{"compound": "regular Al-O bond adjacent to the Al2O3/4H-SiC(0001) interface", "system": "1.3 Å into the amorphous Al2O3 from interface 1, the Si face, (0001), of 4H-SiC against Al2O3, total charge 0, reaction: Al-O + H2O → Al-OH + H-O", "method": "RPBE", "remark": "one path at one site in one model; an end point may not be fully relaxed; not checked against measurements", "EIS relative to neutral site + H2O(g) [eV]": 0.57, "formation energy of the final state from the neutral site and gas-phase H2O [eV]": 1.37}
{"compound": "zirconium substituted for copper at the (101)[010] symmetrical tilt grain boundary in theta-CuAl2", "system": "solute swapped for a Cu atom 1.4 Å from the plane of the boundary, one per 0.92 nm² of boundary area", "method": "r²SCAN", "remark": "not checked against measurements; a lower structure of the clean boundary exists; a lower, rearranged form isn't counted; may depend strongly on the coverage", "segregation energy relative to a substitutional site in bulk CuAl2 (negative = favorable segregation) [eV]": -1.22}
{"compound": "Si3Ge (P-4m2) with V on 6.25% of the Ge sites (7.5×10²⁰ cm⁻³)", "system": "ordered alloy, periodic array of neutral dopants, at the undoped r2SCAN lattice, no spin-orbit coupling", "method": "TASK on r2SCAN geometries", "remark": "not checked against measurements; one dopant per cell can't show mixed charge states", "number of free carriers each dopant contributes to the host bands": 0.00}
{"compound": "clean wurtzite ZnO(10-10)", "system": "C atom (in C2H3O2; bonded to 2 O and C) of reacted acetic acid (split into C2H3O2 (on Zn) and H (on O)), 0.75 nm⁻² coverage", "method": "PBEsol ΔSCF on r2SCAN+rVV10 geometries", "remark": "not checked against measurements; other products may be lower; less sure, as electrons probably drifted into a level that the hole pulls down", "C 1s binding energy minus that of C bonded to 2 O and C in gaseous AcOH [eV]": -1.71}
{"compound": "an extra H atom in amorphous Ru72B28", "system": "in one cell, at the most stable site, with nearby atoms Ru 1.81, Ru 1.88, Ru 1.93, Ru 2.16 Å away", "method": "r²SCAN", "remark": "a learned potential made the glass", "Bader charge on H [e]": -0.17, "approximate partial molar volume of hydrogen (per atom) [Å³]": 1.7, "max. displacement u_max of the host atoms (reached by Ru) [Å]": 0.07}
{"compound": "polar orthorhombic (Pca21) HfO2 with Ce on 12.5% of the cation sites", "system": "(001) film, -2% biaxial strain, Hf28Ce4O64 SQS cell, homogeneous polarization switching with polar and spacer layers interchanged", "method": "LDA", "remark": "not checked against measurements", "ferroelectric switching barrier [meV per formula unit]": 45.7, "energy difference between the reversed and initial states at fixed dopant positions [meV per formula unit]": 8.3, "spontaneous polarisation along c, taken as half the switched charge [μC cm⁻²]": 54.6}
{"compound": "Mg-substituted Pbca ZrO2 (3.12% of cation sites) carrying both compensating (1.56%) and uncompensated (3.12%) vacancies on the O sublattice", "system": "cell and ions relaxed to zero stress, single Zr31MgO61 SQS cell", "method": "LDA", "remark": "not checked against measurements", "smallest of the three pseudocubic lattice parameters [Å]": 4.983, "length of the middle pseudocubic axis [Å]": 5.019, "maximum pseudocubic lattice parameter [Å]": 5.198}
{"compound": "amorphous oxide of Ga and Zn in the atomic ratio 1:2", "system": "Zn atom (bonded to 4 O; 3.74 Å from the defect) at an O vacancy with one H 2.4 Å away (charge -1; as H on metal; the missing O was bonded to 1 Ga and 3 Zn; the metals nearest to the vacant site are Zn at 1.6 Å, Ga at 1.8 Å, Zn at 2.0 Å, Zn at 2.5 Å and Zn at 3.5 Å)", "method": "r²SCAN", "remark": "not checked against measurements; a learned potential made the glass; metals trap two of the electrons, and in HSE06 such forms are almost never as stable as charge +1; without the cell's charged background, about 0.2 eV higher per unit of positive charge; with the core hole its sign may differ", "Zn 1s binding energy shift without final-state effects, relative to the Zn average in the defect-free film [eV]": 0.18, "initial-state Zn 1s core-level binding energy shift relative to the same atom in the defect-free structure [eV]": -0.26}
{"compound": "single Pd adatom on clean InAs(110)", "method": "PBEsol", "remark": "the same calculation in r2SCAN+rVV10 missed its lab check on metal adatoms; the adatom is metastable, as it's lower once it enters or rearranges the surface; it lies within the top layers, so is no ordinary adatom", "adsorption energy relative to the free atom (negative = bound) [eV]": -3.917}
{"compound": "Si dangling-bond defect of the Si_2O≡Si type near the interface of HfSiO4 on Si(001)", "system": "0.7 Å into the Si from interface 1, the upper (001) face of Si against HfSiO4, total charge +1, reaction: Si-H → bare Si + H in a nearby bond", "method": "r²SCAN", "remark": "one path at one site in one model; the same calculation in HSE06 missed its lab check", "E_‡ relative to the neutral passivated site and a separate hole at the Si VBM [eV]": 2.57, "EFS relative to neutral passivated site + hole at Si VBM [eV]": 1.77}
{"compound": "Si(110) covered with hydrogen except at the reacting site", "system": "band of the scissor of AsH2 bonded to Ge (one mode per cell) at the reacting site after the step AsH3(g) → AsH2* + H* (at two bonded surface atoms (bare Ge and bare Ge)), 1.3 nm² supercell", "method": "PBEsol", "remark": "not checked against measurements; the product may have lower forms", "surface-normal component of the infrared intensity per cell [km/mol]": 0.0}
{"compound": "dissociative electron ionisation of isolated MgH(NiPr2) to Mg(NiPr2)⁺ + H + 2e⁻ (cation rearranged)", "method": "PBE0-D3(BJ)//ωB97X-D3(BJ)", "remark": "not checked against measurements", "thermochemical onset at 0 K [eV]": 9.34}
{"compound": "Zn-Zr co-doped h-BN-like AlN (8.33% Zn, 8.33% Zr of cation sites), constrained to be planar", "system": "in-plane lattice fixed to that of wurtzite (0001) at -2% biaxial strain, one Al40Zn4Zr4N48 special quasirandom structure", "method": "LDA", "remark": "not checked against measurements", "relative energy with respect to the wurtzite film [meV per formula unit]": 480.3}
{"compound": "wurtzite AlN", "space_group": "P63mc", "system": "Mg on Al's site next to Mg on Al's site, charge 0, spin 1, about Cs symmetry, nucleus: N with 3 Al at 1.91 Å and 1 Mg at 2.29 Å, 3.2 Å from the atom with the most spin", "method": "HSE06", "a_iso(¹⁴N) [MHz]": 8.42, "¹⁴N anisotropic hyperfine constant b (A∥ = a + 2b) [MHz]": 15.5, "¹⁴N nuclear quadrupole coupling constant [MHz]": 5.17, "quadrupole asymmetry parameter": 0.02, "net spin within the atom's Voronoi cell [electrons]": 0.666, "s-projected spin magnetization within the atom's PAW sphere [electrons]": 0.015}
{"compound": "MgO", "space_group": "Fm-3m", "system": "B on Mg's site next to Sc on Mg's site, charge -1, spin 1/2, about Cs symmetry, nucleus: Sc with 6 O at 2.05 to 2.41 Å and 1 B at 2.38 Å, part of the defect, 2.38 Å from the atom with the most spin", "method": "r2SCAN on HSE06 geometries", "remark": "transition-metal guests' couplings missed their lab check", "isotropic ⁴⁵Sc hyperfine coupling constant A_iso [MHz]": -5.38, "axial ⁴⁵Sc HFC parameter b (A∥ = A_iso + 2b) [MHz]": 9.15}
{"compound": "amorphous In-Zn oxide (In:Zn = 1:2)", "system": "O atom (bonded to 1 In and 2 Zn at 1.90 to 2.07 Å), defect-free, quenched sample 6", "method": "r²SCAN", "remark": "such values missed their lab check; a learned potential made the glass", "¹⁷O QCC (C_Q) [MHz]": 5.34, "η (EFG)": 0.33}
{"compound": "bilayer of BiTeBr (Br-Bi-Te from the bottom) on BiTeBr (Te-Bi-Br from the bottom) in AbC AbC stacking", "system": "anion positions in capital letters, lowest atomic plane first", "method": "HSE06 on r2SCAN+rVV10 geometries", "remark": "not checked against measurements", "vacuum-aligned VBM (upper-side vacuum as zero, at 0.20 of the Γ-to-K path) [eV]": -6.130, "contribution of layer 1 from the bottom to the valence band maximum [%]": 50, "contribution of layer 2 from the bottom to the valence band maximum [%]": 50, "zone-center conduction-band minimum (CBM) measured from the upper-surface vacuum level [eV]": -3.982, "layer 1 contribution to the CBM (layers counted from the bottom) [%]": 50, "layer 2 contribution to the CBM (layers counted from the bottom) [%]": 50}
{"compound": "cubic hafnium(IV) carbide", "space_group": "Fm-3m", "system": "interstitial Pd (Pd(i))", "method": "RPBE on r2SCAN geometries", "remark": "not checked against measurements; it pushes an atom of C off its site", "Pd defect formation energy (reference: elemental bulk Pd) [eV]": 6.71}
{"compound": "Mg-for-Sc substitution at the Σ11 (113) symmetric [1-10] tilt GB in Al3Sc (L1_2)", "system": "solute swapped for a Sc atom 1.5 Å from the plane of the boundary, one per 1.11 nm² of boundary area", "method": "r²SCAN", "remark": "not checked against measurements", "segregation energy relative to a substitutional site in bulk Al3Sc (negative = favorable segregation) [eV]": -0.67}
{"compound": "N vacancy near the interface of Si3N4 on the polar faces of Al0.25Ga0.75N", "system": "within amorphous Si3N4, 5.0 Å from interface 1 (Al0.25Ga0.75N (0001), metal face, against Si3N4), 3 Si neighbours at the site", "method": "HSE06", "remark": "one site in one model; includes a wider rearrangement of the stack; its rebonding leaves an atom further out short of a bond; this method missed its lab check", "+3/+1 CTL relative to the Al0.25Ga0.75N VBM [eV]": 1.08, "E_CBM(Al0.25Ga0.75N) − ε(+3/+1) [eV]": 2.64, "Et − Ev (+3/+1), a-Si3N4 [eV]": 0.54, "(+3/+1) charge transition level below the CBM of amorphous Si3N4 [eV]": 3.90}
{"compound": "an extra F atom in amorphous Ta50C25N25", "system": "mean over cells, without zero-point energy", "method": "RPBE on rescaled r2SCAN geometries", "remark": "not checked against measurements; a site's energy may be too low, if the glass itself settled; a most stable site has a host atom moved to another place, and a lower one may have been missed; an unconverged hop may be higher; the glass itself settled at a site, which makes this unsure; for H in metallic glasses such barriers are mostly above the measured ones; a learned potential made the glass", "activation energy for diffusion [eV]": 2.74}
{"compound": "amorphous In-Ga oxide (In:Ga = 1:5)", "system": "O atom (bonded to 3 Ga; 2.88 Å from the defect) (the lower in coupling of 2 such) at an O vacancy holding two H (charge 0; as two H on metals; the missing O was bonded to 3 Ga; nearest metals Ga at 1.9 Å, Ga at 1.9 Å, Ga at 2.1 Å, Ga at 3.1 Å and Ga at 3.6 Å)", "method": "LAK on r2SCAN geometries", "remark": "such values missed their lab check; a learned potential made the glass", "¹⁷O QCC (C_Q) [MHz]": 4.83}
{"compound": "cubic Sc2O3", "space_group": "Ia-3", "system": "interstitial He, in the lowest form on its migration path", "method": "r²SCAN", "remark": "not checked against measurements", "lowest principal value of the force dipole tensor at defect charge q = 0 (positive when it dilates the crystal) [eV]": 2.5, "second-largest principal component of the elastic dipole tensor for charge state 0 (positive if the defect expands the lattice) [eV]": 3.1, "largest eigenvalue of the defect force-dipole tensor at charge 0 (positive when the defect expands the lattice) [eV]": 3.1}
{"compound": "Ti(0001) slab with a single Nb-for-Ti substitution at 4.5 Å depth", "method": "r2SCAN+rVV10 on rescaled rev-vdW-DF2 geometries", "remark": "the same calculation in rev-vdW-DF2 missed its lab check on pure metals; magnetic, but relaxed without spin", "Nb-for-Ti substitution energy vs. solid niobium and titanium [eV]": 0.34}
{"compound": "hydroxylated anatase TiO2(001), with 4.7 terminal OH per nm²", "system": "band of the bend of OH bonded to Ti (mixed with the torsion of OH bonded to Ti; the 3rd highest in wavenumber of 4 such; 2 modes per cell), 1.3 nm² supercell", "method": "r2SCAN+rVV10", "remark": "the real surface's full reconstruction is left out", "contribution of the assigned motion to the band [%]": 50}
{"compound": "reaction Co(Me-amd)2* → Co(Me-amd)* + Me-amd* on Co(0001)", "system": "Me-amd: N,N'-dimethylacetamidinate", "method": "optB88-vdW//rev-vdW-DF2", "remark": "this method puts whole depositions too far uphill", "reaction energy with each species adsorbed separately [eV]": 0.07}
{"compound": "tetragonal hafnium(IV) silicate", "space_group": "I4_1/amd", "system": "Hf-site Cu (Cu(Hf)), -2 charge state, S = 1/2, near-C2v symmetry", "method": "r2SCAN on HSE06 geometries", "total spin population on the Cu atoms [electrons]": 0.78, "total spin population on the Hf atoms [electrons]": 0.00, "total spin population on the O atoms [electrons]": 0.21, "total spin population on the Si atoms [electrons]": 0.01}
{"compound": "gaseous ZnMe(hmds)", "system": "name: (bis(trimethylsilyl)amido)(methyl)zinc", "method": "G0W0@ωB97X-D3(BJ)//ωB97X-D3(BJ)", "remark": "not checked against measurements", "electron binding energy of occupied level 2, numbered downward from the highest with degenerate levels taken together [eV]": 9.8, "electron binding energy of occupied level 3, numbered downward from the highest with degenerate levels taken together [eV]": 10.7, "electron binding energy of occupied level 4, numbered downward from the highest with degenerate levels taken together [eV]": 11.3, "electron binding energy of occupied level 5, numbered downward from the highest with degenerate levels taken together [eV]": 11.6, "electron binding energy of occupied level 6, numbered downward from the highest with degenerate levels taken together [eV]": 12.1, "electron binding energy of occupied level 7, numbered downward from the highest with degenerate levels taken together [eV]": 13.4}
{"compound": "amorphous Hf0.5Zr0.5O2 film on amorphous SiO2", "system": "O atom (bonded to 2 Si at 1.70 to 1.73 Å and 1 Zr at 2.27 Å; 3.7 Å from the defect's centre; 0.1 Å into the amorphous Hf0.5Zr0.5O2 from the interface) at an O vacancy (charge +2; 3.1 Å into the amorphous SiO2 from the interface) in a stack", "method": "r2SCAN ΔSCF on HSE06 geometries", "remark": "atoms' shifts narrowly missed their lab check; one small model of the interface; includes a wider rearrangement of the stack", "O 1s core-electron binding energy shift (ΔCEBE), zeroed at the interior average of the amorphous Hf0.5Zr0.5O2 film without the defect [eV]": 2.70}
{"compound": "uncovered (110) face of molybdenum", "system": "band of the Mo-O stretch of O bonded to C and three Mo (mixed with the skeletal bend at Mo bonded to 10 Mo and O; the lower in wavenumber of 2 such; one mode per cell) at the reacting site before the step OMe* → H2C=O* + H* (earlier: OMe is adsorbed alone), 1.1 nm² supercell", "method": "rev-vdW-DF2", "remark": "such values missed their lab check in r2SCAN+rVV10", "harmonic frequency ω [1/cm]": 317}
{"compound": "the reaction NH* → H* + N* on Al-terminated D023-ZrAl3(110)", "method": "rev-vdW-DF2", "remark": "this method missed its lab check", "Ea from the adsorbed reactant [eV]": 1.40}
{"compound": "bare GaN(10-10)", "system": "C atom (bonded to H and 2 O, and to N of the surface) of intact adsorbed HCOOH, coverage 1.01 per nm²", "method": "HSE06 ΔSCF on r2SCAN+rVV10 geometries", "remark": "not checked against measurements; at best metastable, as a reacted form is lower", "ΔBE(C 1s) vs. C bonded to H and 2 O in HCOOH(g) [eV]": -3.28}